Relaxed structures from a DFT study of interstitial H near the interface of GeO2 on Ge(111)

They can include metastable forms and reference structures, such as a clean host or a free molecule. Learned potentials proposed many of the starting structures, and made any amorphous part.

A periodic cell (Ge119H5O64, charge +1), relaxed in r2SCAN:
188
Lattice="12.0419 0 0 -2.007 10.4286 0 0.332 0.7601 27.855" pbc="T T T"
Ge 4.214 0.202 0.79
Ge 6.195 3.677 0.813
Ge 2.1 3.614 0.939
Ge 4.112 7.216 0.857
Ge 11.92 0.293 0.983
Ge -0.011 7.146 0.975
Ge 10.104 3.743 1.128
Ge 8.141 0.229 1.176
Ge 8.181 7.27 1.205
Ge 0.03 9.551 1.469
Ge 4.16 2.519 1.626
Ge 2.096 6.014 1.582
Ge 6.102 6.026 1.603
Ge 0.073 2.568 1.827
Ge 4.091 9.459 1.793
Ge 8.101 2.567 1.853
Ge 10.108 6.02 1.973
Ge 8.086 9.522 2.05
Ge 0.082 9.521 4.043
Ge 4.136 2.525 4.116
Ge 2.09 6.01 4.081
Ge 6.107 6.005 4.106
Ge 4.102 9.487 4.234
Ge 0.099 2.55 4.261
Ge 8.1 2.571 4.287
Ge 10.123 6.001 4.378
Ge 8.114 9.502 4.437
Ge 4.089 4.852 4.934
Ge 2.117 1.377 4.983
Ge 6.096 1.378 5.041
Ge 2.057 8.325 4.954
Ge 10.115 1.426 5.097
Ge 0.13 4.861 5.057
Ge 8.059 4.882 5.091
Ge 6.074 8.285 5.061
Ge 10.164 8.347 5.075
Ge 4.09 4.848 7.406
Ge 2.078 8.317 7.444
Ge 2.133 1.378 7.466
Ge 6.107 1.39 7.488
Ge 10.096 1.419 7.529
Ge 0.125 4.853 7.499
Ge 8.064 4.874 7.539
Ge 6.077 8.294 7.51
Ge 10.14 8.31 7.533
Ge 12.121 0.237 8.235
Ge 2.12 3.693 8.321
Ge 6.044 3.701 8.326
Ge 10.113 3.751 8.288
Ge 0.103 7.149 8.335
Ge 4.06 7.132 8.306
Ge 2.11 10.635 8.28
Ge 6.094 10.627 8.287
Ge 8.083 7.183 8.374
Ge 10.105 10.296 10.634
Ge 10.033 3.811 10.722
Ge 2.143 10.648 10.727
Ge 6.107 10.65 10.73
Ge 2.215 3.749 10.801
Ge 6.024 3.691 10.785
Ge 0.117 7.089 10.781
Ge 4.09 7.138 10.777
Ge 8.037 7.154 10.855
H 0.106 1.38 11.331
Ge 8.06 2.553 11.475
Ge 0.17 9.419 11.465
Ge 4.124 9.453 11.552
Ge 0.072 3.012 11.682
Ge 6.027 5.968 11.732
Ge 10.086 6.083 11.662
Ge 8.041 9.465 11.687
Ge 4.099 2.459 11.754
Ge 2.115 6.029 11.75
Ge 8.07 2.606 13.87
Ge 0.09 9.482 13.853
Ge 4.168 9.432 13.989
Ge 0.064 2.693 14.08
Ge 10.053 6.047 14.129
Ge 6.015 5.939 14.246
Ge 8.129 9.546 14.172
Ge 4.087 2.431 14.283
Ge 2.024 6.067 14.262
Ge 10.051 1.529 14.7
Ge 1.928 1.294 14.762
Ge 6.236 1.281 14.787
Ge 10.191 8.396 14.812
Ge 2.086 8.488 14.824
Ge 8.076 4.818 14.85
Ge 6.151 8.297 14.931
Ge -0.027 4.944 15.042
Ge 3.941 4.742 15.078
O 6.899 0.755 16.363
O 1.25 1.059 16.408
O 9.882 2.118 16.377
H 8.254 4.627 16.35
O 10.646 8.571 16.544
O 2.024 9.037 16.541
O 6.481 8.293 16.699
O 3.754 4.316 16.794
O 4.013 7.25 17.27
Ge -1.287 10.11 17.37
Ge 0.214 5.267 17.481
O 1.39 6.56 17.457
O 6.26 5.615 17.692
Ge 5.654 7.252 17.844
Ge 2.454 7.871 17.787
O 9.115 10.433 17.905
Ge 6.988 1.267 18.02
Ge 10.161 1.465 17.963
O 6.315 2.879 18.033
Ge 2.921 3.864 18.246
O 1.182 3.966 18.188
O 10.94 5.874 18.456
O 3.252 2.175 18.551
O 8.598 1.177 18.681
O -0.11 9.995 18.652
O 11.038 2.709 18.812
Ge 6.812 4.366 18.787
O 8.552 4.399 18.88
O 4.039 10.518 18.862
O 8.558 7.196 19.314
O 2.454 8.36 19.45
O 3.537 4.89 19.532
Ge 9.528 5.74 19.457
O 5.808 7.786 19.491
Ge 2.478 0.962 19.555
Ge 3.098 9.838 20.145
Ge 7.349 7.949 20.334
Ge 11.774 2.55 20.398
O 6.183 4.402 20.418
O 7.678 9.651 20.371
O 1.124 1.512 20.486
O 1.754 10.85 20.605
Ge 4.522 4.618 20.944
O 0.276 4.076 21.015
O 9.917 5.544 21.133
O 10.45 1.903 21.338
O 4.071 9.552 21.547
O 0.415 6.755 21.696
Ge 7.902 10.722 21.725
O 3.956 3.25 21.874
Ge -0.582 5.307 21.934
O 4.536 6.04 21.942
O 7.233 7.149 21.888
O 0.22 9.54 22.594
O 9.24 9.989 22.585
O 6.404 10.807 22.604
Ge 5.88 6.657 22.882
Ge 0.797 7.919 22.924
Ge 3.889 9.025 23.204
O 2.494 7.975 23.293
O 2.064 1.84 23.404
H 11.229 4.925 23.372
H 8.564 0.676 23.513
Ge 3.376 2.99 23.497
O 5.24 8.045 23.718
O 6.367 5.412 24.049
Ge 0.032 10.615 23.966
O 2.765 4.483 24.182
O -0.124 7.461 24.346
Ge 9.162 9.792 24.297
O 3.963 10.353 24.345
O 8.729 8.132 24.535
O 4.624 2.418 24.598
O -1.352 10.274 24.95
O 7.964 10.885 24.953
O 1.284 10.335 25.159
Ge 4.784 0.799 25.28
O 9.944 3.107 25.745
Ge 2.921 5.072 25.816
Ge 6.169 5.472 25.796
Ge 0.414 6.767 25.834
O -0.136 5.109 25.916
O 9.223 5.78 25.875
O 2.147 6.632 25.961
Ge 8.485 7.341 26.05
O 4.519 5.517 26.319
O 6.787 7.023 26.332
Ge 10.108 1.479 26.36
Ge 10.34 4.608 26.567
O 6.846 4.258 26.885
O 5.19 0.923 26.961
O 2.35 3.961 27.038
O -0.168 7.785 27.109
O 11.654 1.341 27.173
H 4.426 8.14 27.197
O 8.697 0.989 27.263
O 8.936 8.405 27.346

A periodic cell (Ge119H5O64, net moment 1 μB), relaxed in r2SCAN:
188
Lattice="12.0419 0 0 -2.007 10.4286 0 0.332 0.7601 27.855" pbc="T T T"
Ge 4.225 0.209 0.769
Ge 6.207 3.687 0.815
Ge 4.13 7.228 0.846
Ge 2.11 3.625 0.928
Ge 11.935 0.308 0.961
Ge 0.008 7.163 0.964
Ge 10.115 3.758 1.124
Ge 8.156 0.243 1.161
Ge 8.196 7.283 1.192
Ge 0.047 9.57 1.453
Ge 4.172 2.528 1.615
Ge 2.113 6.027 1.574
Ge 6.118 6.039 1.603
Ge 0.086 2.582 1.819
Ge 4.106 9.475 1.778
Ge 8.115 2.579 1.851
Ge 10.127 6.041 1.966
Ge 8.103 9.539 2.03
Ge 0.107 9.555 4.021
Ge 4.153 2.549 4.107
Ge 2.11 6.034 4.071
Ge 6.131 6.031 4.105
Ge 4.125 9.514 4.218
Ge 0.118 2.578 4.253
Ge 8.123 2.597 4.282
Ge 10.149 6.039 4.373
Ge 8.142 9.53 4.417
Ge 4.111 4.877 4.925
Ge 2.079 8.353 4.934
Ge 2.136 1.405 4.978
Ge 6.118 1.404 5.03
Ge 6.1 8.318 5.048
Ge 10.137 1.45 5.09
Ge 0.151 4.891 5.056
Ge 8.088 4.911 5.086
Ge 10.2 8.392 5.064
Ge 4.115 4.881 7.397
Ge 2.103 8.352 7.42
Ge 2.135 1.415 7.461
Ge 6.134 1.421 7.476
Ge 10.143 1.453 7.518
Ge 0.152 4.889 7.501
Ge 8.103 4.917 7.532
Ge 6.115 8.336 7.496
Ge 10.185 8.385 7.516
Ge 4.133 0.242 8.25
Ge 8.138 0.242 8.273
Ge 0.103 0.283 8.301
Ge 2.15 3.729 8.326
Ge 6.079 3.737 8.303
Ge 10.14 3.781 8.29
Ge 0.128 7.195 8.323
Ge 4.091 7.173 8.276
Ge 8.145 7.242 8.328
Ge 10.137 3.795 10.728
Ge 4.12 7.156 10.742
Ge 2.155 10.663 10.694
Ge 6.149 10.678 10.72
Ge 12.141 0.296 10.752
Ge 2.171 3.741 10.811
Ge 6.068 3.739 10.761
Ge 0.143 7.172 10.775
Ge 8.13 7.24 10.797
Ge 8.106 2.595 11.432
Ge 0.12 9.531 11.426
Ge 0.102 2.641 11.524
Ge 4.149 9.476 11.491
Ge 6.119 6.045 11.629
Ge 10.138 6.091 11.619
Ge 8.136 9.561 11.642
Ge 4.122 2.485 11.671
Ge 2.135 6.051 11.717
Ge 8.112 2.664 13.837
Ge 0.091 9.568 13.824
Ge 4.189 9.457 13.926
Ge 0.067 2.714 13.96
Ge 6.041 5.988 14.111
Ge 10.085 6.083 14.085
Ge 8.138 9.604 14.14
Ge 4.103 2.314 14.194
Ge 2.037 6.146 14.225
H 4.167 3.878 14.396
Ge 6.298 1.3 14.729
Ge 10.082 1.583 14.695
Ge 1.885 1.355 14.776
Ge 8.089 4.89 14.791
Ge 10.201 8.441 14.762
Ge 2.08 8.557 14.755
Ge 0.013 4.955 14.947
Ge 6.175 8.31 14.852
Ge 3.948 5.336 15.629
O 6.905 0.764 16.331
H 8.214 4.714 16.301
O 9.912 2.178 16.383
O 1.286 1.106 16.458
O 10.634 8.613 16.507
O 2.135 9.077 16.504
O 3.342 4.034 16.727
O 6.346 8.263 16.665
O 1.211 6.659 17.339
O 3.905 7.015 17.284
Ge 0.145 5.258 17.41
Ge -1.312 10.135 17.35
O 6.152 5.526 17.682
Ge 2.374 7.856 17.727
Ge 5.596 7.185 17.804
O 9.088 10.451 17.892
Ge 6.95 1.233 17.994
Ge 10.132 1.482 17.955
O 6.213 2.817 18.077
Ge 2.763 3.813 18.349
O 10.791 5.882 18.273
O 1.056 4.135 18.432
O 8.56 1.175 18.658
O 3.1 2.154 18.729
O -0.18 9.949 18.674
Ge 6.754 4.305 18.79
O 8.491 4.344 18.838
O 4.002 10.474 18.832
O 10.998 2.687 18.876
O 8.444 7.138 19.255
Ge 9.463 5.708 19.363
O 5.718 7.733 19.448
O 2.44 8.303 19.4
O 3.562 4.87 19.506
Ge 2.37 0.871 19.657
Ge 3.064 9.785 20.111
Ge 7.261 7.899 20.295
O 6.168 4.38 20.437
O 7.585 9.601 20.352
Ge 11.684 2.485 20.478
O 0.993 1.386 20.583
O 1.703 10.746 20.633
Ge 4.499 4.582 20.944
O 9.887 5.516 21.029
O 0.205 3.962 21.192
O 10.312 1.848 21.359
O 4.062 9.491 21.497
O 0.364 6.706 21.687
Ge 7.813 10.649 21.725
O 3.911 3.21 21.857
Ge 11.366 5.288 21.939
O 7.174 7.117 21.859
O 4.496 5.993 21.956
O 0.152 9.506 22.574
O 9.182 9.941 22.558
O 6.334 10.689 22.64
Ge 5.843 6.622 22.881
Ge 0.753 7.89 22.899
O 2.454 7.96 23.231
Ge 3.86 8.998 23.164
O 2.035 1.81 23.395
H 11.02 5.017 23.378
Ge 3.341 2.964 23.487
H 6.501 11.002 23.541
O 5.19 8.005 23.713
Ge 0.002 10.583 23.949
O 6.365 5.391 24.042
O 2.743 4.461 24.168
O -0.146 7.453 24.338
Ge 9.127 9.774 24.276
O 3.925 10.334 24.294
O 8.692 8.116 24.518
O 4.596 2.39 24.576
O -1.386 10.252 24.927
O 7.951 10.89 24.931
O 1.261 10.3 25.132
Ge 4.759 0.77 25.256
O 9.957 3.114 25.723
Ge 2.911 5.065 25.798
Ge 6.166 5.457 25.791
Ge 0.415 6.77 25.825
O -0.131 5.111 25.907
O 9.231 5.777 25.855
O 2.151 6.634 25.913
Ge 8.479 7.329 26.043
Ge 10.116 1.486 26.34
O 4.511 5.504 26.291
O 6.781 7.011 26.318
Ge 10.346 4.608 26.564
O 5.185 0.895 26.927
O 6.848 4.252 26.879
O 2.342 3.964 27.024
O 11.665 1.349 27.144
O -0.148 7.801 27.093
O 8.704 1.005 27.243
H 4.447 8.145 27.185
O 8.937 8.406 27.321

A periodic cell (Ge119H5O64, net moment 1 μB), relaxed in r2SCAN:
188
Lattice="12.0419 0 0 -2.007 10.4286 0 0.332 0.7601 27.855" pbc="T T T"
Ge 4.234 0.207 0.789
Ge 6.211 3.674 0.817
Ge 4.131 7.217 0.851
Ge 11.952 0.296 0.976
Ge 2.114 3.615 0.952
Ge 0.007 7.153 0.955
Ge 10.127 3.748 1.124
Ge 8.171 0.231 1.16
Ge 8.197 7.275 1.194
Ge 0.055 9.554 1.47
Ge 4.178 2.521 1.635
Ge 2.112 6.018 1.576
Ge 6.121 6.028 1.604
Ge 0.089 2.569 1.836
Ge 8.124 2.568 1.848
Ge 4.118 9.464 1.783
Ge 10.129 6.033 1.958
Ge 8.114 9.528 2.04
Ge 0.1 9.529 4.042
Ge 4.153 2.532 4.124
Ge 2.107 6.017 4.072
Ge 6.13 6.015 4.106
Ge 4.127 9.497 4.226
Ge 0.113 2.559 4.268
Ge 8.123 2.58 4.284
Ge 10.145 6.028 4.362
Ge 8.138 9.515 4.427
Ge 4.11 4.864 4.929
Ge 2.079 8.331 4.941
Ge 2.133 1.382 4.986
Ge 6.119 1.387 5.042
Ge 0.14 4.879 5.049
Ge 10.132 1.433 5.107
Ge 8.092 4.898 5.079
Ge 6.1 8.299 5.057
Ge 10.183 8.369 5.092
Ge 4.112 4.864 7.399
Ge 2.095 8.324 7.425
Ge 2.127 1.383 7.463
Ge 6.131 1.398 7.49
Ge 10.134 1.43 7.537
Ge 0.129 4.873 7.488
Ge 8.109 4.9 7.523
Ge 6.108 8.316 7.508
Ge 10.158 8.359 7.553
Ge 0.095 0.261 8.323
Ge 2.126 3.711 8.28
Ge 6.092 3.728 8.284
Ge 10.133 3.757 8.309
Ge 0.113 7.173 8.329
Ge 4.089 7.153 8.285
Ge 2.12 10.637 8.254
Ge 6.122 10.646 8.298
Ge 8.112 7.204 8.378
Ge 2.123 3.736 10.739
Ge 6.101 3.739 10.731
Ge 2.143 10.625 10.694
Ge 6.138 10.651 10.749
Ge 10.129 3.768 10.755
Ge 4.107 7.143 10.754
Ge 0.104 7.169 10.777
Ge 10.122 10.705 10.776
Ge 8.091 7.198 10.864
Ge 4.111 2.515 11.467
Ge 0.097 2.619 11.548
Ge 8.102 2.564 11.47
Ge 0.103 9.516 11.463
Ge 4.136 9.457 11.538
Ge 10.119 6.064 11.647
Ge 2.105 6.033 11.653
Ge 6.061 5.998 11.712
Ge 8.126 9.532 11.671
H 4.126 2.443 13.054
Ge 8.115 2.594 13.879
Ge 0.131 9.48 13.863
Ge 0.136 2.655 13.989
Ge 4.187 9.401 13.982
Ge 2.108 6.012 14.139
Ge 10.104 6.042 14.113
Ge 6.032 5.903 14.234
Ge 8.145 9.539 14.164
Ge 10.124 1.522 14.724
Ge 8.117 4.819 14.84
Ge 2.111 8.428 14.793
Ge 10.21 8.393 14.816
Ge 6.327 1.22 14.851
Ge 1.949 1.265 14.87
Ge 0.065 4.931 14.934
Ge 6.174 8.261 14.921
Ge 3.948 4.684 15.146
Ge 4.163 2.266 15.31
H 8.252 4.652 16.35
O 7.145 0.664 16.359
O 1.012 1.026 16.391
O 9.955 2.088 16.413
O 1.928 8.986 16.507
O 10.572 8.545 16.579
O 6.45 8.193 16.702
O 3.292 4.738 16.831
O 3.912 7.333 17.291
Ge 0.17 5.322 17.371
Ge -1.35 10.075 17.409
O 6.054 5.528 17.693
Ge 5.553 7.21 17.838
Ge 2.344 7.903 17.831
O 6.29 2.81 17.933
O 1.101 6.718 17.857
Ge 7.045 1.226 17.995
Ge 10.174 1.463 18.015
O 10.606 5.699 17.971
O 9.112 10.419 18.092
Ge 2.749 3.978 18.292
O 1.011 4.051 18.279
O 3.143 2.279 18.474
O -0.068 10.025 18.603
O 8.609 1.206 18.749
Ge 6.689 4.293 18.76
O 4.045 10.501 18.812
O 10.972 2.731 18.903
O 8.412 4.356 18.927
O 8.49 7.182 19.197
Ge 9.461 5.716 19.266
Ge 2.465 1.016 19.504
O 5.751 7.719 19.492
O 2.419 8.432 19.488
O 3.396 4.939 19.608
Ge 3.095 9.906 20.13
Ge 7.315 7.883 20.288
O 6.039 4.248 20.381
O 7.601 9.588 20.392
O 1.111 1.497 20.472
Ge 11.75 2.526 20.454
O 1.784 10.984 20.535
O 10.026 5.626 20.894
Ge 4.425 4.587 20.964
O 0.279 4.004 21.161
O 10.45 1.836 21.4
O 4.055 9.656 21.549
O 0.499 6.73 21.672
Ge 7.888 10.651 21.737
O 7.246 7.019 21.817
O 3.835 3.224 21.881
Ge -0.596 5.349 21.872
O 4.527 5.992 21.978
O 0.309 9.531 22.565
O 9.24 9.9 22.567
O 6.412 10.75 22.654
Ge 5.901 6.616 22.861
Ge 0.876 7.901 22.893
Ge 3.942 9.043 23.181
H 11.019 5.092 23.293
O 2.569 7.959 23.275
O 2.007 1.794 23.459
Ge 3.311 2.953 23.514
O 5.312 8.06 23.642
H 6.593 11.065 23.552
Ge 0.051 10.553 23.968
O 6.391 5.396 24.051
O 2.72 4.45 24.202
O -0.067 7.468 24.31
Ge 9.172 9.736 24.284
O 3.998 10.328 24.374
O 8.692 8.089 24.525
O 4.603 2.382 24.565
O -1.326 10.151 24.937
O 8.018 10.879 24.934
O 1.307 10.292 25.16
Ge 4.795 0.778 25.275
O 9.984 3.097 25.737
Ge 2.909 5.056 25.825
Ge 6.171 5.445 25.796
Ge 0.431 6.779 25.815
O -0.132 5.124 25.878
O 9.219 5.756 25.883
O 2.162 6.629 25.961
Ge 8.475 7.314 26.053
Ge 10.157 1.468 26.347
O 4.517 5.486 26.299
O 6.778 6.998 26.34
Ge 10.365 4.602 26.562
O 6.846 4.235 26.884
O 5.197 0.941 26.952
O 2.339 3.954 27.051
O -0.155 7.797 27.085
O 8.743 0.979 27.245
O 11.706 1.327 27.151
H 4.444 8.138 27.19
O 8.934 8.401 27.324

A periodic cell (Ge119H5O64, net moment 1 μB), relaxed in r2SCAN:
188
Lattice="12.0419 0 0 -2.007 10.4286 0 0.332 0.7601 27.855" pbc="T T T"
Ge 4.229 0.254 0.785
Ge 6.212 3.728 0.822
Ge 4.133 7.278 0.836
Ge 0.014 7.215 0.935
Ge 11.948 0.369 0.952
Ge 2.109 3.669 0.952
Ge 8.163 0.295 1.143
Ge 10.107 3.807 1.127
Ge 8.189 7.341 1.165
Ge 0.049 9.623 1.442
Ge 4.176 2.58 1.627
Ge 2.115 6.083 1.565
Ge 6.12 6.091 1.593
Ge 0.078 2.639 1.83
Ge 4.118 9.526 1.772
Ge 8.116 2.626 1.86
Ge 10.123 6.106 1.927
Ge 8.111 9.599 2.008
Ge 0.11 9.636 4.002
Ge 4.16 2.629 4.117
Ge 2.11 6.122 4.063
Ge 6.135 6.113 4.096
Ge 4.135 9.594 4.207
Ge 0.112 2.659 4.262
Ge 8.124 2.672 4.29
Ge 10.139 6.136 4.33
Ge 8.142 9.618 4.393
Ge 4.113 4.968 4.92
Ge 2.083 8.448 4.923
Ge 2.137 1.484 4.971
Ge 6.12 1.478 5.036
Ge 0.13 4.991 5.019
Ge 6.109 8.407 5.035
Ge 10.197 8.486 5.034
Ge 10.137 1.53 5.1
Ge 8.098 4.997 5.069
Ge 2.133 1.502 7.45
Ge 4.122 5.01 7.392
Ge 2.104 8.498 7.41
Ge 6.132 1.511 7.479
Ge 10.142 1.548 7.531
Ge 0.103 5.027 7.456
Ge 8.116 5.024 7.514
Ge 6.125 8.456 7.481
Ge 10.184 8.511 7.48
Ge 2.106 3.851 8.196
Ge 0.106 0.391 8.322
Ge 4.129 0.377 8.316
Ge 8.137 0.351 8.304
Ge 6.095 3.837 8.259
Ge 10.136 3.873 8.311
Ge 0.123 7.339 8.281
Ge 4.092 7.316 8.252
Ge 8.158 7.358 8.29
Ge 1.887 4.059 10.623
Ge 6.165 3.895 10.691
Ge 4.144 7.329 10.709
Ge 0.107 7.405 10.718
Ge 8.189 7.409 10.744
Ge 0.122 0.421 10.785
Ge 8.169 0.375 10.761
Ge 4.186 0.486 10.787
Ge 10.148 3.902 10.764
H 3.229 3.275 11.081
Ge 8.129 2.713 11.504
Ge 6.194 6.211 11.492
Ge 4.143 9.637 11.544
Ge 0.161 9.725 11.508
Ge 0.086 2.736 11.6
Ge 10.166 6.222 11.567
Ge 2.089 6.296 11.594
Ge 8.156 9.685 11.678
Ge 4.528 2.721 12.095
Ge 8.054 2.696 13.943
Ge 6.122 6.05 13.931
Ge 0.175 9.611 13.925
Ge 4.137 4.559 13.975
Ge 10.153 6.158 14.013
Ge 4.127 9.615 13.993
Ge 0.135 2.697 14.057
Ge 2.167 6.077 14.05
Ge 8.118 9.604 14.187
Ge 8.148 4.978 14.746
Ge 10.075 1.591 14.758
Ge 2.152 8.47 14.812
Ge 10.228 8.479 14.775
Ge 0.097 5.019 14.856
Ge 6.069 8.345 14.86
Ge 1.979 1.365 15.052
Ge 6.221 1.401 15.064
Ge 4.072 2.739 15.574
H 8.197 4.965 16.268
O 7.156 0.647 16.42
O 1.068 0.961 16.548
O 9.945 2.1 16.47
O 10.628 8.475 16.537
O 6.228 8.139 16.64
O 2.119 8.903 16.571
O 3.821 3.787 17.003
Ge 0.175 5.312 17.295
O 3.808 6.831 17.38
Ge -1.375 9.955 17.459
O 6.214 5.447 17.661
Ge 5.496 7.036 17.78
O 0.968 6.739 17.907
Ge 2.373 7.731 17.854
Ge 10.203 1.365 18.021
O 6.324 2.715 18.009
O 1.106 3.971 17.971
O 10.596 5.49 17.951
O 9.007 10.243 17.954
Ge 7.087 1.145 18.083
Ge 2.755 3.64 18.369
O 8.658 1.142 18.816
O 2.936 1.963 18.771
Ge 6.716 4.216 18.79
O -0.246 9.78 18.786
O 11.182 2.491 18.916
O 4.024 10.47 18.885
O 8.431 4.252 19.04
O 8.51 7.1 19.191
Ge 9.484 5.632 19.272
O 5.733 7.631 19.408
O 2.53 8.271 19.495
O 3.286 4.74 19.63
Ge 2.32 0.692 19.781
Ge 7.281 7.785 20.238
Ge 3.12 9.76 20.172
O 5.997 4.223 20.381
O 7.562 9.489 20.402
Ge 11.72 2.34 20.568
O 1.724 10.669 20.7
O 0.988 1.201 20.773
O 10.095 5.6 20.887
Ge 4.373 4.491 20.966
O 0.291 3.868 21.128
O 10.291 1.78 21.402
O 4.134 9.521 21.554
O 0.561 6.618 21.688
Ge 7.808 10.561 21.748
O 7.185 6.926 21.77
O 3.844 3.116 21.905
Ge -0.544 5.242 21.857
O 4.465 5.904 21.976
O 0.197 9.434 22.589
O 9.214 9.907 22.568
O 6.357 10.614 22.706
Ge 5.859 6.525 22.839
Ge 0.85 7.831 22.897
Ge 3.952 8.972 23.202
H 11.073 4.957 23.274
O 2.537 7.947 23.276
O 1.998 1.73 23.503
Ge 3.306 2.885 23.54
H 6.55 10.984 23.58
O 5.278 7.94 23.677
O 6.382 5.328 24.039
Ge 0.024 10.481 23.988
O 2.716 4.393 24.205
O -0.095 7.379 24.304
Ge 9.14 9.748 24.285
O 4.002 10.264 24.387
O 8.607 8.115 24.502
O 4.6 2.317 24.583
O 8.011 10.925 24.919
O -1.355 10.108 24.966
O 1.307 10.209 25.15
Ge 4.787 0.709 25.279
O 9.959 3.145 25.716
Ge 2.907 5.033 25.817
Ge 6.17 5.423 25.782
O 9.251 5.811 25.846
Ge 0.439 6.766 25.828
O 2.173 6.614 25.934
O -0.115 5.115 25.955
Ge 8.445 7.335 26.033
Ge 10.146 1.519 26.328
O 4.518 5.449 26.292
O 6.76 6.982 26.328
Ge 10.342 4.632 26.569
O 6.871 4.25 26.896
O 5.189 0.896 26.951
O 11.7 1.402 27.127
O 2.338 3.957 27.064
O -0.121 7.844 27.061
O 8.731 1.038 27.229
H 4.452 8.193 27.174
O 8.903 8.445 27.286

A periodic cell (Ge119H5O64, charge -1), relaxed in r2SCAN:
188
Lattice="12.0419 0 0 -2.007 10.4286 0 0.332 0.7601 27.855" pbc="T T T"
Ge 4.205 0.225 0.779
Ge 6.192 3.694 0.763
Ge 4.113 7.236 0.828
Ge 2.101 3.622 0.927
Ge -0.007 7.165 0.939
Ge 11.934 0.312 0.971
Ge 10.101 3.753 1.121
Ge 8.139 0.255 1.161
Ge 8.174 7.287 1.179
Ge 0.034 9.573 1.448
Ge 4.167 2.545 1.619
Ge 2.096 6.031 1.557
Ge 6.098 6.042 1.585
Ge 0.073 2.591 1.822
Ge 8.089 2.594 1.839
Ge 4.091 9.484 1.765
Ge 10.11 6.049 1.942
Ge 8.089 9.548 2.018
Ge 0.092 9.581 4.006
Ge 4.145 2.585 4.108
Ge 2.092 6.058 4.058
Ge 6.115 6.06 4.093
Ge 4.111 9.543 4.2
Ge 0.1 2.608 4.252
Ge 8.104 2.631 4.27
Ge 10.133 6.075 4.346
Ge 8.124 9.564 4.401
Ge 4.096 4.916 4.927
Ge 2.065 8.383 4.91
Ge 2.123 1.434 4.961
Ge 6.106 1.432 5.021
Ge 0.124 4.926 5.046
Ge 6.085 8.355 5.032
Ge 10.179 8.429 5.047
Ge 10.116 1.483 5.083
Ge 8.08 4.948 5.07
Ge 2.116 1.46 7.437
Ge 4.101 4.941 7.4
Ge 2.086 8.402 7.386
Ge 6.122 1.466 7.463
Ge 10.122 1.499 7.514
Ge 0.111 4.942 7.49
Ge 8.102 4.969 7.513
Ge 6.098 8.399 7.477
Ge 10.162 8.446 7.496
Ge 4.115 0.286 8.224
Ge 0.087 0.341 8.303
Ge 8.119 0.3 8.292
Ge 2.111 3.781 8.277
Ge 6.086 3.79 8.268
Ge 10.115 3.814 8.319
Ge 4.077 7.248 8.257
Ge 0.105 7.261 8.288
Ge 8.122 7.3 8.303
Ge 4.143 0.303 10.659
Ge 8.136 0.328 10.749
Ge 2.104 3.833 10.738
Ge 6.103 3.824 10.71
Ge 0.114 7.278 10.727
Ge 4.103 7.261 10.716
Ge 12.126 0.381 10.76
Ge 10.108 3.831 10.776
Ge 8.111 7.321 10.761
Ge 4.101 2.618 11.444
Ge 0.102 9.624 11.44
Ge 10.12 6.166 11.543
Ge 4.121 9.577 11.532
Ge 8.07 2.649 11.554
Ge 0.091 2.709 11.594
Ge 2.103 6.146 11.606
Ge 6.103 6.126 11.568
Ge 8.128 9.631 11.645
H 4.12 2.537 12.991
Ge 0.145 9.66 13.844
Ge 8.012 2.68 14.001
Ge 6.012 6.035 14.023
Ge 10.092 6.169 13.98
Ge 4.133 9.597 13.983
Ge 0.124 2.772 14.057
Ge 2.209 6.094 14.071
Ge 8.133 9.659 14.147
Ge 10.086 1.64 14.726
Ge 8.098 4.996 14.749
Ge 2.092 8.496 14.714
Ge 10.224 8.501 14.716
Ge 0.078 5.137 14.8
Ge 6.133 8.37 14.801
Ge 1.973 1.415 14.958
Ge 6.149 1.363 15.059
Ge 4.103 5.191 15.365
Ge 4.055 2.717 15.527
H 8.232 4.983 16.268
O 6.851 0.541 16.53
O 1.143 0.986 16.504
O 9.927 2.099 16.452
O 10.667 8.494 16.48
O 1.956 8.967 16.471
O 6.372 8.252 16.592
Ge 0.275 5.504 17.226
O 3.893 2.665 17.35
O 1.416 4.147 17.403
O 3.895 7.186 17.42
Ge -1.333 9.985 17.391
O 6.75 2.995 17.667
O 6.231 5.624 17.712
Ge 5.593 7.251 17.783
Ge 2.373 7.946 17.826
O 9.051 10.258 17.896
Ge 10.227 1.368 17.994
Ge 7.084 1.328 18.06
O 10.765 5.513 18.062
O 1.096 6.808 18.071
Ge 2.728 3.507 18.335
O 8.666 1.1 18.741
Ge 6.849 4.359 18.735
O -0.206 9.833 18.735
O 11.198 2.489 18.913
O 8.522 4.463 19.166
O 8.707 7.291 19.233
O 5.944 0.84 19.271
Ge 9.633 5.79 19.342
O 1.997 2.317 19.355
O 3.424 4.718 19.425
O 5.869 7.829 19.404
O 2.602 8.667 19.384
Ge 2.08 0.675 19.915
Ge 7.414 7.92 20.24
Ge 3.064 10.115 20.203
O 6.049 4.098 20.267
O 7.599 9.63 20.429
Ge 11.717 2.292 20.575
O 1.59 10.893 20.727
Ge 4.443 4.493 20.822
O 0.646 0.854 20.903
O 10.242 5.759 20.961
O 0.332 3.816 21.119
O 10.233 1.899 21.446
O 4.002 9.715 21.601
O 7.276 6.952 21.712
O 4.556 5.949 21.783
O 0.757 6.516 21.764
Ge 7.775 10.679 21.8
O 3.915 3.189 21.853
Ge -0.435 5.202 21.888
O 0.257 9.368 22.549
O 9.125 9.908 22.605
Ge 5.904 6.554 22.726
O 6.306 10.711 22.737
Ge 0.944 7.789 22.926
Ge 3.985 9.028 23.194
H 11.177 4.898 23.301
O 2.08 1.715 23.353
O 2.616 7.946 23.351
Ge 3.362 2.898 23.463
O 5.353 7.998 23.535
H 6.506 10.968 23.649
Ge 0.063 10.483 23.896
O 6.355 5.349 23.958
O 2.721 4.369 24.174
O -0.06 7.381 24.308
Ge 9.165 9.726 24.305
O 4.644 2.319 24.52
O 8.772 8.055 24.519
O 4.058 10.242 24.464
O -1.319 10.189 24.898
O 7.981 10.81 24.996
O 1.331 10.227 25.079
Ge 4.806 0.725 25.258
O 9.975 3.079 25.71
Ge 6.167 5.432 25.708
Ge 2.914 5.003 25.788
Ge 0.428 6.728 25.828
O -0.131 5.076 25.927
O 9.215 5.73 25.872
O 2.157 6.569 25.951
Ge 8.476 7.29 26.034
O 4.519 5.471 26.227
O 6.768 6.988 26.249
Ge 10.128 1.461 26.355
Ge 10.342 4.57 26.565
O 6.841 4.244 26.832
O 5.147 0.94 26.939
O 2.367 3.912 27.034
O 11.684 1.333 27.145
O -0.15 7.792 27.064
O 8.695 1.026 27.246
H 4.431 8.151 27.166
O 8.909 8.388 27.305
